{"formula": "hydroxylated (-111) surface of monoclinic HfO2 (2.3 terminal OH/nm², 2.3 bridging OH/nm², 2.3 H2O/nm²)", "case": "Mo atom (bonded to 6 F, and to 2 O of the surface) of intact adsorbed MoF6, 0.76 nm⁻² coverage", "xc": "HSE06 ΔSCF on r2SCAN+rVV10 geometries", "remark": "not checked against measurements; a bond of the surface opens; less sure, as electrons probably drifted into a level that the hole pulls down; less sure for a transition metal in a compound", "core-level Mo 3d5/2 binding-energy shift (relative to Mo bonded to 6 F in gaseous MoF6) [eV]": -4.26}